Calculated properties

1. CoAuNi (I4mm, no. 107): PET-OMat-S (machine-learned potential) (remark: without LO-TO splitting) highest optical phonon frequency at Γ 246 cm-1